First-principles data

## monoclinic AgBa4Pd in C2/c
r2SCAN+rVV10 results
E_exfol: 37.3 meV Å⁻²
energy per atom required to isolate a layer from the bulk: 192 meV per atom
single-layer electronic density of states at the Fermi energy: 0.85 per eV per atom
single-layer work function Φ: 2.37 eV
vertical distance between the top and bottom atoms of a layer: 6.83 angstrom

## hexagonal zirconium (Zr) in P63/mmc, (10-10) surface plane, terminated by a half layer of Zr over Zr
r²SCAN results
surface energy: 1.70 J/m²
measured: Zr (α (hcp), P63/mmc): mean surface energy 1.9 J/m²

## cubic Bi12GeO20 in I23
r2SCAN with HSE06 band edges results
p-type limit of E_F − E_V: 1.21 eV
n-type doping limit below the CBM: 0.66 eV

## aluminum nitride (AlN), Hf_Al–Zn_Al pair
HSE06 results
complex binding energy for E_F at the VBM (positive means attraction): 0.03 eV
complex binding energy for E_F at midgap (positive means attraction): 0.65 eV
complex binding energy for E_F at the CBM (positive means attraction): 0.06 eV
complex binding energy for neutral pair from neutral constituents (positive means attraction): 4.69 eV

## ordered chalcopyrite zinc tin phosphide, point defect H_i, optimal growth conditions for forming the defect
r2SCAN with HSE06 band edges results
ΔH_f (E_F = E_VBM + E_g/2): 1.60 eV

## monoclinic calcium pyrotantalate (Ca2Ta2O7) in C2/m, point defect N_O, Wyckoff position 2c at (0, 0, 0.5), growth conditions giving the defect its lowest formation energy
r2SCAN with HSE06 band edges results
remark: further charges may be stable
ΔH_f (E_F = E_VBM + E_g/2): 1.51 eV

## tetragonal potassium hexafluoroniobate (KNbF6) in P42/mcm, (102) surface plane, terminated by F over F and F
r²SCAN results
computed energy gap at the surface: 6.12 eV

## Ba2CrNbO6 in P63/mmc, (11-22) surface, ending in O (out of BaO3) over half a plane of BaO, O, Nb, BaO2 (out of BaO3), Cr, BaO3, Cr, BaO3, Nb, O, BaO, O, Nb, BaO3 and Cr
r2SCAN+U results
height of occupied surface states above the valence-band maximum (VBM): 0.32 eV
onset of empty surface states below the bulk CB edge: 0.25 eV
direction-averaged surface stress (tensile positive): 0.0 N/m

## monoclinic ordered TiPtSn0.5Si0.5 in Pm, point defect N_Si, 1a site at (0.25, 0, 0.24)
HSE06 results
(−/0) thermodynamic transition level above the valence band edge: 0.50 eV
(−/0) thermodynamic transition level below the conduction band edge: 0.93 eV
(2−/−) thermodynamic transition level above the valence band edge: 0.68 eV
(2−/−) thermodynamic transition level below the conduction band edge: 0.75 eV
(3−/2−) thermodynamic transition level above the valence band edge: 1.10 eV
(3−/2−) thermodynamic transition level below the conduction band edge: 0.33 eV

## MgHgS2 in P3m1, Hg on Mg's site, in the growth that favours it most
r2SCAN with HSE06 band edges results
ΔE_f(q = +4) with the Fermi energy at the VBM: -0.07 eV
ΔE_f(q = +3) with the Fermi energy at the VBM: 0.71 eV
ΔE_f(q = +2) with the Fermi energy at the VBM: 0.14 eV
ΔE_f(q = 0) with the Fermi energy at the VBM: 0.04 eV

## orthorhombic vanadium pentoxide (V2O5) in Cmcm
r2SCAN+rVV10 results
E_exfol: 14.0 meV Å⁻²
energy per atom required to isolate a layer from the bulk: 40 meV per atom
exfoliation energy for a more favorable stacking order: 23.4 meV Å⁻²
single-layer ionisation potential: 9.17 eV

## rhombohedral Rh3ScSi7 in R-3c, Sb as a dilute alloying solute
r²SCAN results
remark: it replaces Sc; with a chemical potential of -2.08 eV for the replaced atom
solution energy relative to the elemental solute: 1.87 eV